Calculated properties

When substitutional Si on the As site in zinc blende aluminum arsenide (#216) (-1 charge state, 1 × 10²⁰ defects per cm³, excluding phonon scattering by free carriers) is calculated with PBEsol (partly with r2SCAN force constants) + T-matrix and Boltzmann transport (remark: the same calculation in r2SCAN missed its lab check on dopants that give free carriers; the defect's scattering is probably a little low), the reduction in lattice thermal conductivity at 300 K is 28 % and the increase in thermal resistivity at 300 K is 5.4 m K/kW.

When substitutional In on the C site in 4H-silicon carbide (4H structure, h site of the C sublattice, defect charge -1, 1 × 10^20 defects per cm³, scattering by free carriers omitted, mean over directions) is calculated with HSE06 (partly with r2SCAN force constants) + T-matrix and Boltzmann transport (remark: the same calculation in r2SCAN missed its lab check on dopants that give free carriers; the defect's scattering is probably a little low; from a small supercell, whose images affect the defect strongly), the reduction in lattice thermal conductivity at 300 K is 70 % and the increase in thermal resistivity at 300 K is 4.8 m K/kW.

When substitutional Ge on the B site in zinc blende boron arsenide (+1 charge state, 1 × 10²⁰ defects per cm³, excluding phonon scattering by free carriers) is calculated with PBEsol (partly with r2SCAN force constants) + T-matrix and Boltzmann transport (remark: the same calculation in r2SCAN missed its lab check on dopants that give free carriers; from a small supercell, whose images affect the defect strongly), the reduction in lattice thermal conductivity at 300 K is 85 % and the increase in thermal resistivity at 300 K is 4.4 m K/kW.

When substitutional Ni on the Zn site in zincite (zinc oxide) (isotropic average, defect density 1e20 cm-3, +1 charge state, 3 unpaired spins, electron-phonon scattering not included) is calculated with HSE06 (partly with r2SCAN force constants) + T-matrix and Boltzmann transport (remark: the same calculation in r2SCAN missed its lab check on dopants that give free carriers; the defect's scattering is probably a little low; leaves out scattering by the defect's spin or reorientation), the reduction in lattice thermal conductivity at 300 K is 8.2 % and the increase in thermal resistivity at 300 K is 1.6 m K/kW.

When Be on Hf's site in monoclinic HfO2 (P21/c) (charge -2, Be relaxed off the site, like an interstitial beside a vacancy, no free-carrier scattering, 1e20 defects/cm³, averaged over directions) is calculated with PBEsol (partly with r2SCAN force constants) + T-matrix and Boltzmann transport (remark: the same calculation in r2SCAN missed its lab check on dopants that give free carriers; the defect's scattering is probably a little low; the host's anharmonic force constants fit less well than usual), the reduction in lattice thermal conductivity at 300 K is 25 % and the increase in thermal resistivity at 300 K is 26 m K/kW.

When Ge on P's site in zinc-blende BP (F-43m) (charge -1, no free-carrier scattering, 1e20 defects/cm³) is calculated with r2SCAN + T-matrix and Boltzmann transport (remark: this method missed its lab check on dopants that give free carriers), the reduction in lattice thermal conductivity at 300 K is 58 % and the increase in thermal resistivity at 300 K is 3.0 m K/kW.

When a Pt substitutional in cubic diamond (carbon) (charge state +1, 1 unpaired electron, free-carrier scattering neglected, defect concentration 1 × 10²⁰ cm⁻³) is calculated with r2SCAN + T-matrix and Boltzmann transport (remark: this method missed its lab check on dopants that give free carriers; leaves out scattering by the defect's spin or reorientation; rough, as its electronic state depends on the k-points; the force constants are rough), the reduction in lattice thermal conductivity at 300 K is 85 % and the increase in thermal resistivity at 300 K is 2.4 m K/kW.

When substitutional Si on the Ga site in monoclinic gallium(III) oxide (Ga tetrahedral site, q = +1, defect density 1e20 cm⁻³, without phonon–carrier scattering, orientation-averaged) is calculated with r2SCAN + T-matrix and Boltzmann transport (remark: this method missed its lab check on dopants that give free carriers; the defect's scattering is probably a little low; probably a little high, from the phonon mesh), the reduction in lattice thermal conductivity at 300 K is 12 % and the increase in thermal resistivity at 300 K is 7.1 m K/kW.

When B on N's site in wurtzite AlN (P63mc) (charge -2, no free-carrier scattering, 1e20 defects/cm³, averaged over directions) is calculated with PBEsol (partly with r2SCAN force constants) + T-matrix and Boltzmann transport (remark: the same calculation in r2SCAN missed its lab check on dopants that give free carriers; the defect's scattering is probably a little low; the change in the bonds probably reaches beyond the atoms calculated), the reduction in lattice thermal conductivity at 300 K is 48 % and the increase in thermal resistivity at 300 K is 3.0 m K/kW.

When substitutional Cl on the N site in c-boron nitride (charge state +1, 1 unpaired electron, free-carrier scattering neglected, defect concentration 1 × 10²⁰ cm⁻³) is calculated with HSE06 (partly with r2SCAN force constants) + T-matrix and Boltzmann transport (remark: the same calculation in r2SCAN missed its lab check on dopants that give free carriers; the defect's scattering is probably a little low; leaves out scattering by the defect's spin or reorientation), the reduction in lattice thermal conductivity at 300 K is 52 % and the increase in thermal resistivity at 300 K is 1.2 m K/kW.

When substitutional Mg on the Ge site in zinc blende Ge0.5Si0.5 (ordered host, 1×10²⁰ defects per cm³ in charge state -2, excluding free-carrier scattering) is calculated with PBEsol (partly with r2SCAN force constants) + T-matrix and Boltzmann transport (remark: the same calculation in r2SCAN missed its lab check on dopants that give free carriers; the change in the bonds probably reaches beyond the atoms calculated; the real, disordered material conducts heat much less well), the reduction in lattice thermal conductivity at 300 K is 59 % and the increase in thermal resistivity at 300 K is 13 m K/kW.

We ran r2SCAN + T-matrix and Boltzmann transport on Fe on Ga's site in ZnInGaO4 (R3m) (ordered model, charge +1, 4 unpaired electrons, no free-carrier scattering, 1e20 defects/cm³, averaged over directions) (remark: this method missed its lab check on dopants that give free carriers; the defect's scattering is probably a little low; leaves out scattering by the defect's spin or reorientation; the change in the bonds probably reaches beyond the atoms calculated; the real, disordered material conducts heat much less well; probably a little high, from the phonon mesh) and found that its reduction in lattice thermal conductivity at 300 K is 3.6 % and its increase in thermal resistivity at 300 K is 1.5 m K/kW.

We ran r2SCAN + T-matrix and Boltzmann transport on substitutional Hf on the In site in c-indium(III) oxide (indium site of C2 point symmetry, charge q = +1, scattering from mobile carriers omitted, [defect] = 1 × 10²⁶ m⁻³) (remark: this method missed its lab check on dopants that give free carriers; the defect's scattering is probably a little low) and found that its reduction in lattice thermal conductivity at 300 K is 4.4 % and its increase in thermal resistivity at 300 K is 3.4 m K/kW.

We ran r2SCAN + T-matrix and Boltzmann transport on S on As's site in zinc-blende InAs (F-43m) (charge +1, no free-carrier scattering, 1e20 defects/cm³) (remark: this method missed its lab check on dopants that give free carriers; the defect's scattering is probably a little low; the host's gap nearly or wholly closes in this functional) and found that its reduction in lattice thermal conductivity at 300 K is 16 % and its increase in thermal resistivity at 300 K is 7.8 m K/kW.

When substitutional As on the Al site in α-aluminum oxide (#167) (charge state -2, off-center As, free-carrier scattering neglected, defect concentration 1×10²⁰ cm⁻³, directionally averaged) is calculated with PBEsol (partly with r2SCAN force constants) + T-matrix and Boltzmann transport (remark: the same calculation in r2SCAN missed its lab check on dopants that give free carriers; the defect's scattering is probably a little low), the reduction in lattice thermal conductivity at 300 K is 35 % and the increase in thermal resistivity at 300 K is 15 m K/kW.

When S on P's site in zinc-blende InP (F-43m) (charge +1, no free-carrier scattering, 1e20 defects/cm³) is calculated with PBEsol (partly with r2SCAN force constants) + T-matrix and Boltzmann transport (remark: the same calculation in r2SCAN missed its lab check on dopants that give free carriers; the defect's scattering is probably a little low), the reduction in lattice thermal conductivity at 300 K is 26 % and the increase in thermal resistivity at 300 K is 6.7 m K/kW.

We ran PBEsol (partly with r2SCAN force constants) + T-matrix and Boltzmann transport on substitutional Mn on the Ga site in zinc blende gallium arsenide (#216) (charge state -1, 5 unpaired electrons, free-carrier scattering neglected, defect concentration 1 × 10²⁰ cm⁻³) (remark: the same calculation in r2SCAN missed its lab check on dopants that give free carriers; the defect's scattering is probably a little low; leaves out scattering by the defect's spin or reorientation) and found that its reduction in lattice thermal conductivity at 300 K is 29 % and its increase in thermal resistivity at 300 K is 11 m K/kW.

We ran PBEsol (partly with r2SCAN force constants) + T-matrix and Boltzmann transport on substitutional Ge on the Al site in zinc blende aluminum antimonide (+1 charge state, 1 × 10²⁰ defects per cm³, excluding phonon scattering by free carriers) (remark: the same calculation in r2SCAN missed its lab check on dopants that give free carriers; the defect's scattering is probably a little low) and found that its reduction in lattice thermal conductivity at 300 K is 22 % and its increase in thermal resistivity at 300 K is 6.7 m K/kW.

When substitutional O on the N site in β-silicon nitride (#176) (N site at Wyckoff 2c (3-fold axis), q = -1, without phonon–carrier scattering, defect density 1e20 cm⁻³, orientational average) is calculated with PBEsol (partly with r2SCAN force constants) + T-matrix and Boltzmann transport (remark: the same calculation in r2SCAN missed its lab check on dopants that give free carriers; the defect's scattering is probably a little low; this method makes the pure crystal's conductivity far too high; a defect's relative effect may be much too large), the reduction in lattice thermal conductivity at 300 K is 44 %.